First-principles data

r2SCAN+rVV10 predicts that the reaction Se-Se + HF → Se-F + H-Se of one molecule with one Se-Se bond in amorphous phase of GeSe2 (at one 2.41 Å bond picked for a low transition state and for a low product, with the attacked Se bonded to 1 Ge and 1 Se, and the leaving Se to 1 Ge and 1 Se at an angle of 86° to the bond, at the transition state) (remark: a learned potential made the glass) has a Bader charge of the attacked Se of 0.06 e, a Bader charge of the leaving Se of -0.48 e, a Bader charge of the molecule's F of -0.69 e and a Bader charge of the transferred H of 0.29 e.